First-principles data

formula	space group	case	method	result	experimental value
InTe	P-6m2	at 1.5 GPa	PBE+D3(BJ)	density ρ 6.034 g/cm³; average nearest-neighbour interatomic distance 2.798 Å; shortest In nearest-neighbor distance 2.758 Å	InTe (tetragonal, I4/mcm) at ambient pressure: density 6.29 g/cm³
trigonal Sn₂CuPt	P3̄m1, No. 164	-	LDA	near-Fermi-level density of states (DOS, window half-width ≈ 0.2 eV) 0.368 states/eV per atom; mean magnitude of the group velocity on the Fermi surface 9.103 10⁵ m/s	-